Al3As2Sb (space group C2221) | r2SCAN | density: 3.913 g/cm³ | mean distance to the nearest neighbour: 2.500 Å | lattice constant a: 5.851 Å | lattice constant b: 17.50 Å | lattice constant c: 5.846 Å